Simulation summary

Compound	Symmetry	System	Method	Result	experimental value
(111)-oriented NiCa8 surface	Fm-3m	ISPIN = 1	DFT-r2SCAN	vacuum work function 2.94 eV	-
(331)-oriented antifluorite dirubidium sulfide surface	Fm-3m	-	DFT-r2SCAN	surface energy per unit area 0.24 J m-2	-
nitrosyl fluoride (NOF)	P21/m	-	optB86b-vdW	average volume per atom 14.1 A^3/atom	-
LiGdS2	R-3m	-	DFT-r2SCAN	mass per unit volume 4.53 g/cm^3; energy relative to the most stable decomposition products -32 meV/atom; energy of cohesion 4.95 eV per atom	-
Zn2Al3CrO8	R-3m	-	r2SCAN+U	rigidity modulus 104 GPa; Young's modulus 268 GPa	-
TiTa6W5	Amm2	(013) surface	DFT-r2SCAN	surface energy per unit area 2.89 J m-2	-
Tc2Zr3Mg	P4/mmm	-	DFT-r2SCAN	net magnetization 0.00 μB per atom	-
TaRu2Ba3O9	P63/mmc	-	DFT-r2SCAN	mass per unit volume 7.68 g/cm^3; energy relative to the most stable decomposition products -1 meV/atom; energy of cohesion 6.01 eV per atom; N(E_F) 0.24 per eV per atom	-
SrCa2P2	P-3m1	-	DFT-HSE06	calculated energy band gap 2.33 eV	-
KBO2	R-3c	-	DFT-r2SCAN	bulk modulus 38 GPa	-
Cr23C6-type Fe23B6	Fm-3m	-	DFT-r2SCAN	mass per unit volume 7.39 g/cm^3; energy relative to the most stable decomposition products 33 meV/atom; energy of cohesion 5.10 eV per atom; N(E_F) 0.51 per eV per atom	density 7.38 g/cm³ (cubic)
ZnLa2O4	Pnma	-	DFT-r2SCAN	κ_L along a at 300 K (BTE, r2SCAN) 3.82 W/m-K; κ_lat,b (300 K, BTE, r2SCAN) 4.52 W/m-K; lattice thermal conductivity along the c axis at 300 K (BTE, r2SCAN) 2.72 W/m-K; MFP below which phonons contribute 50% of κ_lat at 300 K (r²SCAN, BTE) 52.6 nm; average lattice thermal conductivity κ_L at 300 K without isotope scattering (Boltzmann transport equation, r2SCAN) 3.70 W/m-K; τ_4ph⁻¹/τ_tot⁻¹ for heat-carrying modes (r2SCAN-BTE, T = 300 K) 7.3 %	-